SiI2Br in Pnma was studied in r²SCAN+rVV10, where its net spin moment equals 0.00 μ_B/atom.
Within r²SCAN, Sr3IrN3 in P63/m is found to have a net spin moment of 0.13 μ_B/atom.
Cs2MgH4 in I4/mmm was studied in r²SCAN, where its net spin moment equals 0.00 μ_B/atom.
AlSiCN in Pmm2 was studied in r²SCAN+rVV10, where its net spin moment equals 0.00 μ_B/atom.
Ga2VO4 in P4122 was studied in r²SCAN+U, where its net spin moment equals 0.00 μ_B/atom.
Within r²SCAN, Sc2NiSi in P21/m is found to have a net spin moment of 0.00 μ_B/atom.
Within r²SCAN, ScIr2Sn2 in Pmmn is found to have a net spin moment of 0.00 μ_B/atom.
Within r²SCAN+U+rVV10, Mn2V3O8 in C2/m is found to have a net spin moment of 0.00 μ_B/atom.
Within r²SCAN, Ag4CdGe2S7 in Cc is found to have a net spin moment of 0.00 μ_B/atom.
Cu2BeSiTe4 in I-42m was studied in r²SCAN, where its net spin moment equals 0.00 μ_B/atom.
AgCdAlTe3 in Cc was studied in r²SCAN+rVV10, where its net spin moment equals 0.00 μ_B/atom.
Within r²SCAN, HfSe in Pnma is found to have a net spin moment of 0.00 μ_B/atom.
Ni5Al2 in Cccm was studied in r²SCAN, where its net spin moment equals 0.00 μ_B/atom.
Rb2PtTe2 in Immm was studied in r²SCANh, where its net spin moment equals 0.00 μ_B/atom.
Na2SO4 in Cmcm was studied in r²SCAN, where its net spin moment equals 0.00 μ_B/atom.
Within r²SCAN+U, Fe15O16 in P1 is found to have a net spin moment of 0.13 μ_B/atom.
Within HSE06, LaMg3(CN2)2F5 in Cm is found to have a net spin moment of 0.00 μ_B/atom.
Within r²SCAN, FeCo3B4 in Pm (remark: the magnetic order is undecided) is found to have a net spin moment of 0.13 μ_B/atom.
Within r²SCAN, Co6Sn2B in Fm-3m is found to have a net spin moment of 0.00 μ_B/atom.
Zn3BeTe4 in P-43m was studied in r²SCAN+rVV10, where its net spin moment equals 0.00 μ_B/atom.
Within HSEsol, K2SnTe4 in P21/c is found to have a net spin moment of 0.00 μ_B/atom.
beta-cobalt was studied in r²SCAN+rVV10, where its net spin moment equals 1.84 μ_B/atom. As measured, it has a saturation moment per atom of 1.7 μB (fcc, approximate value).
Within r²SCANh, SrMn2As2 in I4/mmm is found to have a net spin moment of 0.00 μ_B/atom.
Within r²SCAN+rVV10, BaSrNI in R-3m is found to have a net spin moment of 0.00 μ_B/atom.
Within r²SCAN, RaSiN2 in Cmce is found to have a net spin moment of 0.00 μ_B/atom.
HgGa4P4Se in R3m was studied in r²SCAN, where its net spin moment equals 0.00 μ_B/atom.
Within r²SCAN, Ti4NbIn3 in Cmmm is found to have a net spin moment of 0.00 μ_B/atom.
KDy2Cu3S5 in Cmcm was studied in r²SCAN+rVV10 (remark: 4f moments left out), where its net spin moment equals 0.00 μ_B/atom.
Within r²SCAN+U, Tl2MoF5 in Pnma is found to have a net spin moment of 0.00 μ_B/atom.
Cd2Si2AsP3 in C2 was studied in r²SCAN, where its net spin moment equals 0.00 μ_B/atom.
Sr5Nb4O15 in P-3c1 was studied in HSE06, where its net spin moment equals 0.00 μ_B/atom.
CrB-type ThPt was studied in GGA-PBEsol, where its net spin moment equals 0.00 μ_B/atom.